DFT-PBEsol run on C interstitial in a stack of amorphous HfO2 between two TiN(001) electrodes, in the electrode's outer plane at interface 1, 8.6×10¹³ per cm² (remark: one site in one model; not checked against measurements) finished: formation energy at the electrode's Fermi level (against graphite) = 1.75 eV